DFT results

MgHgZnS3 (space group P3m1) was studied in PBEsol, where its m_e* equals 0.12 mₑ.

Within r²SCAN, NaIn3As2Te2 (space group P-4m2) is found to have a m_e* of 0.08 mₑ.

Within HSE06, MoInOCl4 (space group C2) (remark: doubtful) is found to have a m_e* of 3.11 mₑ.

Within r²SCAN, Cs2NaScH6 (space group Fm-3m) is found to have a m_e* of 0.97 mₑ.

RbKCsTiOF5 (space group Imm2) was studied in v2-sregTM (remark: doubtful), where its m_e* equals 6.05 mₑ.

Within PBEsol, MgZn2S3 (space group P3m1) is found to have a m_e* of 0.19 mₑ.

Within LDA, MgZn4Se4Te (space group Cm) is found to have a m_e* of 0.10 mₑ.

CdPb3S3Se (space group Pmmm) was studied in HSE06, where its m_e* equals 0.28 mₑ.

Within HISS, PbCdSSe (space group P63mc) is found to have a m_e* of 0.48 mₑ.

Within HISS, Gd5ScTeO12 (space group P1) is found to have a m_e* of 0.66 mₑ.

Pb3SnSe3Te (space group R3m) was studied in r²SCAN, where its m_e* equals 0.16 mₑ.

Within HSE06, BaTiP2O8 (space group P-3m1) (remark: doubtful) is found to have a m_e* of 1.22 mₑ.

Within r2SCAN+D4, Al4Se3S (space group Cm) (remark: doubtful) is found to have a m_e* of 0.48 mₑ.

thallium tin trichloride (TlSnCl3) (space group R-3) was studied in r2SCAN+rVV10, where its m_e* equals 0.85 mₑ.

GaAl3As3Sb (space group R3m) was studied in PBEsol, where its m_e* equals 0.10 mₑ.

Within HSE06, In2AlGaSe4 (space group C2) is found to have a m_e* of 0.31 mₑ.

Hf2SnSSe5 (space group P3m1) was studied in HSE06+D3(BJ), where its m_e* equals 0.41 mₑ.

Within PBEsol, CdIn2Se2Te2 (space group C2) is found to have a m_e* of 0.09 mₑ.

Lu2VAsO8 (space group I-4m2) was studied in r²SCAN, where its m_e* equals 2.17 mₑ.

Sr2LaTaO6 (space group C2/m) was studied in PBEsol, where its m_e* equals 0.76 mₑ.

Within r²SCAN, Ba2ZrPtO6 (space group Fm-3m) (remark: doubtful) is found to have a m_e* of 0.42 mₑ.

Within WC, TiPb2O6 (space group P-31m) is found to have a m_e* of 0.17 mₑ.

Within vdW-DF, SnZnSeTe (space group P63mc) is found to have a m_e* of 0.11 mₑ.

Within r²SCAN, SrZrP2O8 (space group C2/m) is found to have a m_e* of 1.93 mₑ.